First-principles data

## pyrochlore cadmium pyroantimonate(110) slab, against: water
band alignment (HSE06, as a correction to r2SCAN) results
margin for making hydrogen at pH 7 by HSE06: -1.49 eV
margin for making oxygen at pH 7 by HSE06: 2.47 eV
limiting margin for splitting neutral water by HSE06: -1.49 eV

## LiMgMoN3 in Cc
derived from AFQMC on cohesion (with the RPA's size correction) results
correlation contribution to the cohesive energy: 2.80 eV per atom

## CdZn2TeSe2 in Cc
DFT-HSE06 results
computed band gap: 1.9 eV

## Pt2Se in P42/nnm, spin polarization neglected
r2SCAN+rVV10 results
computed band gap: 0.0 eV